Computed values

- Sn-doped m-HfO2 (P21/c), 6.25 cat% Sn, Hf30Sn2O64 SQS supercell, one configuration, matched to the polar phase's (111) plane at 0% biaxial strain, own lowest-energy orientation: r2SCAN+rVV10 (remark: the monoclinic phase is strongly distorted) mean Bader charge on Sn atoms 2.60 e, mean Bader charge on Hf atoms 2.73 e, mean Bader charge on O atoms -1.36 e